DFT results

r²SCAN predicts that Na2AmS3 [C2/m, No. 12] has a DOS(EF) of 0.27 per eV per atom. r²SCAN gives U2PtSi2 [C2/m, No. 12] a DOS(EF) of 0.82 per eV per atom. r²SCAN gives Sc3RuC4 [C2/m, No. 12] a DOS(EF) of 0.24 per eV per atom. r²SCAN predicts that Pt2Ge3 [P2_1/m, No. 11] has a DOS(EF) of 0.33 per eV per atom. r²SCAN predicts that CuGa [C2/m, No. 12] has a DOS(EF) of 0.20 per eV per atom. r²SCAN predicts that Sc2Zr3Sn4 [P2_1/c, No. 14] has a DOS(EF) of 0.63 per eV per atom. r²SCAN predicts that La3ThN4 [Cmmm, No. 65] has a DOS(EF) of 0.20 per eV per atom. r²SCAN gives U2PtAl3 [P63/mmc] a DOS(EF) of 0.90 per eV per atom.